| Crystal | Space group | Theory | Remark | Heat of formation [eV per atom] |
|---|---|---|---|---|
| trigonal In2NP | P3m1 | DFT (PBEsol) | - | 0.06 |
| tetragonal CrRuTaTi | P4mm | r2SCAN+rVV10 | doubtful: it includes the strain energy of another functional's geometry | -0.34 |
| cubic HfInLiPt | F-43m | DFT (r2SCAN) | - | -0.84 |
| cubic PdSr2 | Fm-3m | DFT (PBEsol) | - | -0.39 |
| orthorhombic B2NP | Pmn2_1 | DFT (PBEsol) | - | -0.41 |
| MgWPd6 | P4/mmm | optB86b-vdW | - | -0.31 |
| tetragonal AgPtSc2 | P4/mmm | OFR2 | - | -0.78 |
| tetragonal Cu2HgSe4Si | I-42m | PBEsol+SOC | doubtful: it includes the strain energy of another functional's geometry | -0.28 |